Calculated properties

Crystal	Space group	System	Functional	Energy of formation [eV]
Zr3Ti2N5	I4/mmm	neutral Ti-on-Zr antisite (site 2 of 2), 50-atom cell, from the pure elements	PET-OMat-S (machine-learned potential)	0.13